| Formula | Case | Theory | Remark | Result |
|---|---|---|---|---|
| oxygen vacancy near the GeO2/Ge(001) interface | 0.8 Å into the Ge from interface 2, at a site bonded to 2 Ge | DFT-HSE06 | one site in one model; one charge is only metastable; not converged with the cell's size; this method missed its lab check; includes rebonding | vertical trap level E_T − E_V(Ge) for charge -2 → -1 0.48 eV; E_relax after vertical transition (-2 → -1) 0.47 eV; ΔQ between the relaxed geometries of charge states -1 and -2 8.3 amu^½ Å |
| oxygen vacancy near the Al2O3/Ge(001) interface | 1.4 Å into the amorphous Al2O3 from interface 1, the upper (001) face of Ge against Al2O3, at a site bonded to 1 Al + 1 Ge | DFT-HSE06 | one site in one model; a metastable level; includes a wider rearrangement of the stack; the carrier is trapped on other atoms nearby; not converged with the cell's size; a lower structure may be missing; this method missed its lab check; includes rebonding | vertical trap level E_T − E_V(Ge) for charge +1 → +2 -0.01 eV; E_relax after vertical transition (+1 → +2) 0.37 eV; ΔQ between the relaxed geometries of charge states +2 and +1 6.9 amu^½ Å |